When an adlayer of Cp on Mo(111) (1.2 nm² cell) is calculated with rev-vdW-DF2 (remark: not checked against measurements), the mean energy of formation per adsorbate from CH₄(g) and H₂(g) at 0.8 per nm² is 3.61 eV, the mean energy of formation per adsorbate from CH₄(g) and H₂(g) at 1.7 per nm² is 3.80 eV, the mean energy of formation per adsorbate from CH₄(g) and H₂(g) at 2.5 per nm² is 3.90 eV, the mean energy of formation per adsorbate from CH₄(g) and H₂(g) at 3.3 per nm² is 4.04 eV and the mean energy of formation per adsorbate from CH₄(g) and H₂(g) at 4.2 per nm² is 4.49 eV.
We ran rev-vdW-DF2 on Al/Co-terminated CoAl(110) with an adlayer of N atoms (0.91 nm² cell) (remark: not checked against measurements; the program warned about an electronic state) and found that its mean formation energy per adsorbate at 4.4 per nm², against N₂(g) is -0.50 eV and its mean formation energy per adsorbate at 6.6 per nm², against N₂(g) is -0.38 eV.
When an adlayer of CN on Si-terminated PtSi(011) (axes b < a < c) (1.58 nm² cell) is calculated with r²SCAN+rVV10//rev-vdW-DF2 (remark: not checked against measurements; the surface itself rearranges; at best metastable in rev-vdW-DF2; a forced packing, past saturation; may be far too high, as forms that rebuild the surface were set aside), the integral formation energy per adsorbate at 11.4 nm⁻² coverage, vs. CH₄(g), NH₃(g) and H₂(g) is 3.59 eV.
We ran rev-vdW-DF2 on CHC on RuAl(110) with mixed Al/Ru termination (1.01 nm² cell) (remark: not checked against measurements) and found that its mean energy of formation per adsorbate from CH₄(g) and H₂(g) at 6.9 per nm² is 2.61 eV and its mean energy of formation per adsorbate from CH₄(g) and H₂(g) at 7.9 per nm² is 2.76 eV.
When CH adlayer on the Al-terminated θ-CuAl₂(001) surface (1.46 nm² cell) is calculated with optB88-vdW//rev-vdW-DF2 (remark: not checked against measurements; the surface itself rearranges), the mean energy of formation per adsorbate from CH₄(g) and H₂(g) at 9.6 per nm² is 0.91 eV.
When adsorbed layer of B atoms on Ru(10-15) (1.35 nm² cell) is calculated with optB88-vdW//rev-vdW-DF2 (remark: the surface itself rearranges; may be far too high, as forms that rebuild the surface were set aside), the mean energy of formation per adsorbate from BH₃(g) and H₂(g) at 17.7 per nm² is -1.32 eV and the mean energy of formation per adsorbate from BH₃(g) and H₂(g) at 20.7 per nm² is -1.26 eV.
When an adlayer of atomic Co on Si-terminated CoSi2(111) (1.12 nm² cell) is calculated with optB88-vdW//rev-vdW-DF2 (remark: not checked against measurements; the surface itself rearranges), the average formation energy per adsorbate with respect to solid Co, 23.3 adsorbates/nm² is 0.28 eV.
When Hf/N-terminated HfN(100) with an adlayer of Br atoms (1.03 nm² cell) is calculated with rev-vdW-DF2 (remark: not checked against measurements; the program warned about an electronic state), the mean formation energy per adsorbate at 1.0 per nm², against Br₂(g) is -3.02 eV, the mean formation energy per adsorbate at 1.9 per nm², against Br₂(g) is -2.96 eV, the mean formation energy per adsorbate at 3.9 per nm², against Br₂(g) is -2.87 eV, the mean formation energy per adsorbate at 4.9 per nm², against Br₂(g) is -2.84 eV, the mean formation energy per adsorbate at 5.8 per nm², against Br₂(g) is -2.72 eV and the mean formation energy per adsorbate at 7.8 per nm², against Br₂(g) is -2.62 eV.